Simulation summary

the reaction Al(C2H5)(acac)* → Al(acac)* + C2H5* on Al/Co-terminated CoAl(110) (acac: acetylacetonate) was studied in harmonic transition-state theory on optB88-vdW//rev-vdW-DF2 (remark: the same calculation in rev-vdW-DF2 missed its lab check on barriers; the program warned about an electronic state), where its log10 of the forward rate coefficient in s⁻¹ at 200 °C equals 5.7, its log10 of the forward rate coefficient in s⁻¹ at 300 °C equals 7.3 and its log10 of the forward rate coefficient in s⁻¹ at 400 °C equals 8.4. the H-transfer step from adsorbed CH₃CH(CH₃)NC(CH₃)O to the Co(0001) surface, CH₃CH(CH₃)NC(CH₃)O* → CH₃CH(CH₂)NC(CH₃)O* + H* was studied in harmonic transition-state theory on RPBE//rev-vdW-DF2, where its log10 of the forward rate coefficient in s⁻¹ at 200 °C equals 3.9, its log10 of the forward rate coefficient in s⁻¹ at 300 °C equals 5.4, its log10 of the forward rate coefficient in s⁻¹ at 400 °C equals 6.5 and its lg(k_rev/s⁻¹) at 300 °C, site-normalised, unit coverages equals 7.9.